Within r²SCAN+rVV10, the band of the O-H stretch of weakly hydrogen-bonded OH bonded to Si (the higher in wavenumber of 2 such; 2 modes per cell) at the reacting site before the step O-H* + Si(nPr)Cl3 → O-Si(nPr)Cl2* + HCl on (101) surface of α-cristobalite SiO2 with 4.9 Q³ silanols/nm² (A_cell = 1.6 nm²) is found to have a ⟨d⟩ of the stretching bonds of 0.964 Å, a longitudinal interatomic force constant (Cartesian IFC) of the bond of 48.9 eV/Å² and a H-bond length d(H···O) of 2.55 Å.